DFT results

Al2GaAs3 (I-4m2), (100) surface, 10.0 Å film
functional: PBEsol
avg. NN distance rNN: 2.447 Å
vertical distance between the film's topmost and bottommost nuclei: 8.527 Å
min. internuclear distance: 2.424 Å

strontium calcium oxide SrCaO₂ (P-6m2), (11-20) slab, t_film = 8.5 Å
functional: PBEsol
surface energy per unit area: 1.17 J m⁻²